Computed values

adsorbed TaI$_{4}$ on Al-terminated Al$_{3}$Ta(110) | RPBE//rev-vdW-DF2 (remark: the same calculation in rev-vdW-DF2 missed its lab check on binding energies) | free energy of adsorption with harmonic vibrational contributions at 200 °C and 10 Pa -0.52 eV | free energy of adsorption with harmonic vibrational contributions at 300 °C and 10 Pa -0.23 eV | free energy of adsorption with harmonic vibrational contributions at 400 °C and 10 Pa 0.05 eV
GeBrI + Br channel of gas-phase GeBr$_{2}$I dissociation | CCSD(T)//ωB97X-D3(BJ) (remark: not checked against measurements) | ΔE$_{diss}$(0 K) 1.52 eV
clean (0001) face of Al$_{2}$O$_{3}$ in the alpha phase, surface O atom (bonded to 4 Al; level with the adsorbate-free surface's top heavy atom) beside reacted NF3 (split into NO (with O from the slab, with no bond to the surface) and 3 × F (on Al)), coverage 0.73 per nm² | r2SCAN on r2SCAN+rVV10 geometries (remark: other products may be lower) | Q$_{Bader}$ of O (ground state) -1.68 e | Bader charge of O with the core hole (hole charge included) -0.96 e
[Ir(NH$_{3}$)$_{6}$]³⁺ complex in water, octahedral, singlet | B3LYP-D4/C-PCM with no outer waters | harmonic wavenumber of the highest-frequency mode 3526 cm⁻¹
hafnium oxide (Pca2$_{1}$), Mg on the Hf site complexed with Si on the Hf site, in its lowest form at each charge | DD-r2SCAN (remark: the supercell may bias an open shell's anisotropy; not checked against measurements) | gradient of formation energy against tensile biaxial strain, (001) plane, charge -3, p-type limit (E$_{F}$ at VBM) -136 meV/% | strain coefficient of the formation energy for uniaxial stress along [100], tension positive, charge state q = -3, E$_{F}$ = VBM 16 meV/%
rutile TiO$_{2}$ supercell (8 formula units) containing 1 titanium vacancy and 4 F substituting for O, lowest arrangement found, stress-free, space group C2/m, the ideal rutile cell's axes a ≤ b | GGA-PBEsol (remark: not checked against measurements) | lattice parameter a 4.621 Å | lattice parameter b 4.621 Å | unit-cell dimension c 2.952 Å | formula unit volume V$_{fu}$ 31.51 Å3 | maximum absolute deviation of the lattice angles α, β, γ from 90° 0.4 deg
tetragonal (P42/nmc) phase of HfO$_{2}$ doped with Yb on 12.5% of cation sites, with 3.12% of the O sites vacant for charge compensation, stress-free, one quasi-random Hf28Yb4O62 cell | HSE06 on r2SCAN+rVV10 geometries (remark: the same calculation in r2SCAN+rVV10 missed its lab check; the tetragonal cell is distorted, and is tetragonal only on average) | ΔE vs. Pca2_1 -7.6 meV per formula unit
indium nitride, W on the In site | HSE06 + a hydrogenic model with r2SCAN's band mass (remark: an unsure finite-size correction; spin-orbit coupling matters here, and is left out; less sure for a partly filled d or f shell; this method missed its lab check) | (+3/+2) triple donor level above the valence band 0.63 eV | (+3/+2) triple donor level below the conduction band 0.05 eV | (+2/+1) double donor level above the valence band 0.66 eV | (+2/+1) double donor level below the conduction band 0.02 eV | (+1/0) donor level above the valence band 0.68 eV | (+1/0) donor level below the conduction band 0.00 eV
clean GaN(10$\bar{1}$0) surface, etch step (*N)2(*NCl)GaCl → the surface without it + GaCl(g) (GaCl leaving; once the site has reacted with 1 Cl2), 0.99 nm² cell | rev-vdW-DF2//r2SCAN+rVV10 (remark: not checked against measurements; a spin crossing wasn't calculated; it's only for a move to another site; the saddle may be that of another motion) | activation energy 3.18 eV | overall energy barrier (largest increase from any state to a subsequent one, including desorption) 5.72 eV
single iridium adatom on the chlorine-terminated (111) surface of silicon (one chlorine atom per top-layer atom) | rev-vdW-DF2 (remark: the same calculation in r2SCAN+rVV10 missed its lab check on metal adatoms; it lies within the top layers, so is no ordinary adatom) | adatom adsorption energy E$_{ads}$ (gas-phase atom as zero, negative if bound) -5.787 eV
the reaction Mo(CO)6* → Mo(CO)5* + CO* on Mo(110) precovered with 11.4 O per nm², 1.75 nm² cell | r2SCAN+rVV10//rev-vdW-DF2 (remark: the same calculation in rev-vdW-DF2 missed its lab check on clean surfaces' barriers; the layer rearranges into a higher form than its reference, and a lower one may exist; the layer has a lower arrangement that the search missed) | E$_{a}$ from the adsorbed reactant 0.59 eV
polar orthorhombic (Pca21) Hf0.5Zr0.5O2 with Sc on 6.25% of the cation sites, compensating vacancies on 1.56% of the O sites and uncompensated vacancies on 1.56% of the O sites, stress-free, one quasi-random Hf15Zr15Sc2O62 cell | HSE06 (remark: not checked against measurements) | lattice parameter a 5.250 Å | lattice constant b 5.046 Å | cell length c 5.075 Å
isolated neutral Mg–Ba atom pair, lowest electronic state found, relative to the separate atoms | scalar-relativistic Hartree-Fock (remark: not checked against measurements) | V(r = 1.1 Å) 92.30 eV | V(r = 1.2 Å) 67.87 eV | V(r = 1.3 Å) 50.42 eV | V(r = 1.4 Å) 37.21 eV | V(r = 1.5 Å) 27.38 eV | V(r = 1.6 Å) 20.23 eV
layered hexagonal polymorph of Al$_{0.67}$Sc$_{0.33}$N (kept unbuckled) containing 4.17% magnesium in its cation sublattice and 4.17% oxygen in its anion sublattice, stress-free, one quasi-random Al30Sc16Mg2N46O2 cell | GGA-PBEsol (remark: not checked against measurements) | lattice parameter a 3.438 Å | cell length c 4.290 Å
reaction CO* → C* + O* on Al/Ni-terminated NiAl(110) precovered with 4.3 CO per nm², 0.94 nm² cell | rev-vdW-DF2 | length of the breaking C-O bond in the transition state 1.76 Å | ν$_{imag}$ of the transition state (magnitude, slab frozen) 445 cm⁻¹ | Bader charge on the adsorbate in the transition state (net) -2.25 e | ZPE difference between transition state and initial state -0.06 eV
the reaction Al(Me-amd)(CH3)* → Al(CH3)* + Me-amd* on Al/Rh-terminated RhAl(110), Me-amd: N,N'-dimethylacetamidinate | rev-vdW-DF2 (remark: this method missed its lab check) | E$_{a}$ from the adsorbed reactant 0.34 eV